trigonal CaI2 (calcium diiodide) (P-3m1) / r2SCAN shifted to the HSE06 gap + SOC / refractive index in the long-wavelength limit: 1.94 / electronic part of the relative permittivity (ε_el): 3.76 / refractive index at a wavelength of 589 nm: 2.00 / static electronic birefringence: 0.020 / refractive-index anisotropy at 589 nm: 0.024 / Abbe coefficient: 23; vs experiment: refractive index = 1.8 (at 410 nm)
YMnInS3 (Cmcm) / r2SCAN shifted to the HSE06 gap / refractive index in the long-wavelength limit: 2.57 / electronic part of the relative permittivity (ε_el): 6.58 / refractive index at a wavelength of 589 nm: 2.81 / static electronic birefringence: 0.084 / refractive-index anisotropy at 589 nm: 0.109 / E_onset (direct absorption, α = 1/μm): 2.65 eV